DFT results

With r2SCAN, we obtain for NaHo₃Ni₄B₁₆ (space group No. 119) a ρ(300 K) of 39.5 micro-ohm cm.

Calculations on chalcopyrite ZnGeP₂ with r²SCAN with independent particles and r²SCAN's gap, where absorption reaches 1 per μm (remark: by direct transitions alone, 0.54 eV above the indirect gap) yield an E(α = 1 μm⁻¹) of 1.97 eV.

With HSE06, on the structure from r²SCAN+rVV10, we obtain for AuSiP (space group R3m) a high-frequency dielectric constant (HSE06) of 11.44.

With r2SCAN, we obtain for Ba₂PdZrO₆ (space group No. 225) a density of 6.87 g/cm^3, an energy relative to competing phases of 9 meV atom⁻¹ and a cohesion energy of 5.71 eV/atom.